According to rev-vdW-DF2, the band of the rock of CH3 bonded to N (the 4th highest in wavenumber of 4 such; 3 modes per cell) at the reacting site after the step Hf-O-H* + SiH(NMe2)3 → Hf-O-SiH(NMe2)2* + HNMe2 (earlier: HfCl4 binds at O-H and loses Cl as HCl, then H2O replaces the grafted group's Cl with OH, releasing HCl (three times)) on α-cristobalite SiO2(101) slab bearing 4.9 single silanols (≡Si-OH) per square nanometer of surface (cell covering 1.6 square nanometres) (remark: not checked against measurements; the product may have lower forms) has an out-of-plane IR intensity per cell of 7.6 km/mol. At the DFT-PBEsol level, a C–vacancy defect pair (C_N–Va_N) in WC-type TaN (most stable configuration on the diffusion path) (remark: a rival form or path lies close; a doubtful electronic state; not checked against measurements) shows an algebraically smallest eigenvalue of Pij, the elastic dipole tensor (positive if the crystal expands) of -0.2 eV, a P2, elastic dipole tensor eigenvalue with P1 ≤ P2 ≤ P3 (positive for expansion) of 1.4 eV and a largest eigenvalue of the defect force-dipole tensor (positive when the defect expands the lattice) of 5.0 eV. According to DFT-r2SCAN, As on Se's site in MgZn3Se4 in P-43m (an ordered alloy) (remark: this charge state isn't settled) has a QTAIM charge of the As atom with the defect in the +1 charge state of -0.64 e. According to rev-vdW-DF2, adsorbed Al(CH3)2Cl on Rh(100) (remark: some starts fell apart, so it may be short-lived) has a change in zero-point energy upon adsorption of 0 eV, an adsorbate net charge from Bader charge analysis of 0.61 e, a ΔΦ upon adsorption (1 adsorbate per 1.16 nm²) of -0.50 eV and a highest harmonic wavenumber of the adsorbate of 3022 cm⁻¹. At the DFT-r2SCAN level, Ru-site In in amorphous Ru50Ti50 (avg. over sites) (remark: not checked against measurements; a learned potential made the glass) shows an E_sub (vs. bulk In and bulk Ru) of 0.66 eV. At the rev-vdW-DF2 level, the reaction SiN(CH3)2* → N(CH3)2* + Si* on Ru/Si-terminated CsCl-type RuSi(110) precovered with 6.2 C per nm² (0.97 nm² of surface per periodic cell) (remark: the saddle has no imaginary mode on a rigid slab; the surface itself rearranges; the layer rearranges into a higher form than its reference, and a lower one may exist; may include a further rebuilding of the surface; the barrier may be too low, as DFT didn't follow the whole path; the saddle is mainly another motion than the bond's breaking) shows a N-Si bond length in the transition state (breaking bond) of 3.48 Å, a net charge on the adsorbate at the saddle point (Bader partitioning) of -0.43 e and a change in forward activation energy on including zero-point energy of -0.02 eV. At the DFT-PBEsol level, the band of the rock of NH2 bonded to Si (mixed with the motion of the slab's own bonds; 7 modes per cell) at the reacting site before the step N-H* + MoF6 → N-MoF5* + HF on β-Si3N4(0001) with 6.0 NH2 and 6.0 NH per nm² (1.5 nm² cell) (remark: such values missed their lab check in r2SCAN+rVV10; other bonds also changed, which the equation doesn't show) shows an intensity-weighted band centre (harmonic) of 873 cm⁻¹. At the G0W0@ωB97X-D3(BJ)//ωB97X-D3(BJ) level, gaseous SiCpF3 (name: (cyclopentadienyl)trifluorosilane) shows a vertical ionization energy from occupied level 13 (counted from the HOMO, degenerate levels as one) of 18.1 eV, a vertical ionization energy from occupied level 14 (counted from the HOMO, degenerate levels as one) of 18.4 eV, a vertical ionization energy from occupied level 15 (counted from the HOMO, degenerate levels as one) of 18.8 eV and a vertical ionization energy from occupied level 16 (counted from the HOMO, degenerate levels as one) of 20.0 eV.